formula & symmetry & system & theory & remark & result \\
\hline
B$_2$O$_3$ & Cc & - & diffusion Monte Carlo on cohesion (with LDA's fixed nodes, against r2SCAN) & - & correction by diffusion Monte Carlo to the cohesive energy -0.06 eV per atom \\
VSCl & C2/m & - & r2SCAN+rVV10 & - & shear modulus 22 GPa; Young's modulus 55 GPa \\
FeLiS$_2$ & R3m & - & r2SCAN & - & density 2.66 g/cm³; cohesive energy 3.86 eV/atom \\
Pd$_9$Cu$_3$Rb$_8$S$_{16}$ & P2/m & - & r2SCAN+rVV10 & - & volume 23.8 Å³/atom \\
BiCu2InTe4 & P1 & - & r2SCAN+rVV10 & - & volume 29.5 Å³/atom \\
BiCo$_2$Hf & P3 & - & r2SCAN+rVV10 & the magnetic order is undecided & magnetic moment 0.45 μB/atom \\
InCuCs$_2$Cl$_6$ & I4/mmm & - & HSEsol & - & volume 27.1 Å³/atom \\
Pd$_5$CoTi$_2$ & Cmcm & - & r2SCAN & - & largest atomic moment 1.74 μB; magnetisation 0.08 T; size of the spin polarisation at Fermi level 73 %; lead of parallel spins over the best other order 33.8 meV per magnetic atom \\
GaTi4SbO12 & P21212 & (031) surface & r2SCAN & - & surface energy 1.20 J/m2 \\
Cs2FeVS4 & F222 & - & HSE06 & - & theoretical least direct gap 1.42 eV \\
TaTi$_2$GaO$_8$ & P2/c & - & r2SCANh & - & formation energy -3.03 eV/atom \\
Nb3N2 & C2/m & - & PBEsol & - & magnetic moment 0.00 μB/atom \\
CaY3H8 & Pm-3m & - & r2SCAN & - & bulk modulus 74 GPa \\
Al$_2$Ga$_3$Cu$_3$P$_2$Se$_6$ & I-43m & - & HSE06 & - & theoretical least direct gap 2.04 eV \\
Bi$_4$IrO$_9$ & No. 167 & - & r2SCAN & - & formation energy -1.10 eV/atom \\
NiLu$_2$O$_4$ & Cmc2$_1$ & - & r2SCAN+U & - & formation energy -3.06 eV/atom \\